First-principles data

We ran r2SCAN meta-GGA on Cu8Zn2Ga (space group Immm) and found that its mean Bader charge (Cu) is -0.09 e, its mean Bader charge (Zn) is 0.26 e and its mean Bader charge (Ga) is 0.24 e.